Simulation summary

According to HSE, a Hf atom (bonded to 6 O at 1.97 to 2.30 Å; 2.1 Å from the defect's centre; 4.0 Å into the orthorhombic Hf0.5Zr0.5O2 from the interface) at an O vacancy (charge 0; 5.7 Å into the orthorhombic Hf0.5Zr0.5O2 from the interface) in a stack of o-Hf<sub>0.5</sub>Zr<sub>0.5</sub>O<sub>2</sub>(100) on a-SiO<sub>2</sub> (remark: one small model of the interface; the alloy is an ordered stand-in) has a q<sub>IAO</sub>(Hf) in the ground state of 1.32 e.
According to harmonic transition-state theory on optB88-vdW//rev-vdW-DF2, the reaction between the adsorbates Ti(N(CH3)2)2Cl2 and AlCl2 that leaves Ti(N(CH3)2)2Cl and AlCl3 bound to the aluminum-terminated (110) face of gamma-TiAl (remark: the same calculation in rev-vdW-DF2 missed its lab check on barriers) has a common logarithm of the rate constant of the forward reaction in s⁻¹ per site, at 200 °C and unit coverages of 7.7, a common logarithm of the rate constant of the forward reaction in s⁻¹ per site, at 300 °C and unit coverages of 8.6, a common logarithm of the rate constant of the forward reaction in s⁻¹ per site, at 400 °C and unit coverages of 9.2 and a log10 of the backward rate constant in site⁻¹ s⁻¹ at 300 °C and unit coverages of 7.8.
According to HSE06 on r2SCAN+rVV10 geometries, a free-standing (110) film of 2 cation layers cut from tetragonal (P42/nmc) ZrO2 (indexed on a 3.6 × 3.6 × 5.2 Å cell, with 2 × (O replaced by 2 F) on each face per 26 Å² cell) (remark: not checked against measurements) has a parent-crystal ΔE vs. bulk monoclinic (P21/c) of 95.3 meV per cation.
At the B3LYP-D4/C-PCM level, the first activated complex in the rupture of the Si–N linkage of Si(NHSiH<sub>3</sub>)(OH)<sub>2</sub>-NHSiH<sub>3</sub> (cluster representing silicon nitride) by H2O with the participation of H<sub>3</sub>PO<sub>4</sub> in the aqueous phase (3 further explicit waters, etchant at 1 mol/L, associative path; at this point: Si-O forms) shows an internuclear distance of the scissile Si–N bond to the leaving group of 1.887 Å, a magnitude of the imaginary frequency ν‡ of 121 cm-1, an internuclear distance of the nascent Si–O bond of 2.319 Å and an angle between the incoming and leaving groups at the reaction center of 177 deg.
According to RPBE//rev-vdW-DF2, a cyclopentadienyl (Cp) adlayer on Al/Sc-terminated Al<sub>3</sub>Sc(111) (slab cell with a surface area of 1.16 nm²) (remark: not checked against measurements; at best metastable in rev-vdW-DF2; a forced packing, past saturation) has an E<sub>f</sub> per adsorbate at 4.3 nm⁻² (average, referenced to CH<sub>4</sub>(g) and H<sub>2</sub>(g)) of 7.15 eV.
At the PBEsol on HSE06 geometries level, the H<sub>i</sub>-H<sub>i</sub> associate in hafnium oxide (HfO<sub>2</sub>) (space group Pca2<sub>1</sub>) (charge +1, spin 1/2, about C1 symmetry, nucleus: Hf with 7 O at 2.05 to 2.22 Å, 4.63 Å from the atom with the most spin) (remark: this charge is never the stable one; the electron may be partly the host's own) shows a site spin magnetisation (Voronoi-cell integration) of 0.016 electrons.
According to r²SCAN, an O atom (bonded to 2 Ga and 1 Zn; 3.37 Å from the defect) at an O vacancy (charge +2; the missing O was bonded to 2 Ga and 1 Zn; nearest metals Zn at 1.9 Å, Ga at 2.2 Å, Zn at 2.5 Å, Zn at 2.6 Å and Ga at 2.9 Å) in amorphous In-Ga-Zn oxide (In:Ga:Zn = 1:1:2) (remark: such values missed their lab check; a learned potential made the glass; includes a lasting rearrangement of the glass) has a C_Q(¹⁷O) of 5.29 MHz and an asymmetry parameter of the nuclear quadrupole interaction of 0.48.
According to PW6B95-D3(BJ) on a saddle from the learned potential OrbMol-v2, IrCl(CO)<sub>3</sub> + Si<sub>2</sub>H<sub>6</sub> → Ir(SiH<sub>3</sub>)(CO)<sub>3</sub> + SiH<sub>3</sub>Cl (silylation, gas phase) (remark: not checked against measurements; DFT didn't confirm this saddle) has a saddle-point electronic energy on the singlet PES relative to the reactant asymptote of 44.8 kJ mol⁻¹.
At the HSE level, Mn<sub>i</sub> in diamond cubic silicon (space group Fd-3m) (charge +1, spin 2, about C3v symmetry, nucleus: Si with 4 Si at 2.35 to 2.36 Å, 4.75 Å from the atom with the most spin) (remark: the isotropic part lacks core polarization) shows a smallest-magnitude principal value of the ²⁹Si hyperfine tensor of 2.31 MHz, a ²⁹Si A-tensor principal component of second-largest magnitude of 3.27 MHz and a ²⁹Si A-tensor eigenvalue of greatest magnitude of 3.27 MHz.
According to r2SCAN ΔSCF, a Ga atom (neighbours O at 1.94, 1.96, 1.99 and 1.99 Å; H at 1.60 Å; nearest metal Ga at 2.96 Å; 1.6 Å from the defect) at interstitial H (charge -1; as H on metal; nearest metals Ga at 1.6 Å, In at 2.5 Å, Ga at 3.0 Å, Ga at 3.2 Å and Ga at 3.5 Å) in amorphous InGaO_x (In/Ga = 1/5) (remark: not checked against measurements; a learned potential made the glass; usually not the lowest form at this charge; without the cell's charged background, about 0.2 eV higher per unit of positive charge) has a core-electron binding energy shift ΔCEBE of Ga 2p from the Ga mean in the defect-free film of -0.55 eV.
At the transition-state theory on optB88-vdW//r2SCAN+rVV10 level, the reaction [C4H10O3P]H* + Hf(NMe2)4 → [C4H10O3P]Hf(NMe2)3* + HNMe2 (Hf(NMe2)4 = tetrakis(dimethylamido)hafnium) at a full inhibitor layer of butylphosphonic acid (bound by BuPO3H2 → PC4H10O3* + H*; 3.8 per nm²) on bare C54 TiSi<sub>2</sub>(001) surface (surface cell area 1.57 nm², p = 10 Pa) (remark: not checked against measurements; from a constrained structure, not a true saddle; other bonds change too; the slab has a lower form; the top may be a constrained point on the way into the layer; with estimated vibrations) shows a log10(net TOF / s⁻¹) at 150 °C, without competing reactions of 2.5, a log10(net TOF / s⁻¹) at 250 °C, without competing reactions of 0.7 and a log10(net TOF / s⁻¹) at 350 °C, without competing reactions of -0.5.
At the r2SCAN with semicore states level, a Ga atom (bonded to 4 O at 1.85 to 1.91 Å) in amorphous InGaZnO_x (In/Ga/Zn molar ratio 3/1/2) (defect-free, melt-quenched sample 3) (remark: such values missed their lab check; a learned potential made the glass; the sign means little, as η is near 1) shows a ⁷¹Ga quadrupole coupling constant (C_Q) of 14.0 MHz.
At the r²SCAN level, a Zn atom (bonded to 4 O at 1.93 to 2.00 Å) in amorphous InGaZnO_x (In/Ga/Zn molar ratio 4/2/3) (defect-free, melt-quenched sample 6) (remark: such values missed their lab check; a learned potential made the glass) shows a QCC C_Q for Zn-67 of 14.0 MHz and an asymmetry parameter of the nuclear quadrupole interaction of 0.76.
According to r²SCAN, H<sub>i</sub> in hafnium nitride (HfN) (space group Fm-3m) (H<sub>2</sub> partial pressure of 1 bar, provided no compound precipitates) (remark: not checked against measurements) has a log₁₀ c<sub>eq</sub> (dissolved H atoms per host atom, T = 100 °C) of -23.7, a log₁₀ c<sub>eq</sub> (dissolved H atoms per host atom, T = 400 °C) of -14.8 and a log₁₀ c<sub>eq</sub> (dissolved H atoms per host atom, T = 800 °C) of -10.7.
According to r2SCAN+rVV10, the reaction O-SiH(NMe2)2* + N2O → O-Si(NMe2)2(OH)* + N2 (oxidant's insertion; following O-H* + SiH(NMe2)3 → O-SiH(NMe2)2* + HNMe2; the grafted Si is bonded to one O of the surface) on α-cristobalite SiO2(101) with 4.9 single silanols per nm² (1.63 nm² cell) (remark: not checked against measurements) has an activation barrier from the adsorbed state of 2.07 eV, a ΔE‡ measured from the infinitely separated reactants of 1.73 eV, a backward barrier from the adsorbed products of 5.87 eV and a max(E<sub>j</sub> − E<sub>i</sub>) over all states i and later states j of the reaction path, including the desorbed state of 2.07 eV.
According to r2SCAN + transition-state theory, interstitial H in a non-crystalline In-Ga-Zn mixed oxide (In:Ga:Zn = 2:1:2 by moles of metal) (sample-averaged) (remark: a learned potential made the glass; the activation energy is too high, to judge by measurements) has an activation energy of diffusion for the defect in the +1 charge state, 100–400 °C of 1.23 eV.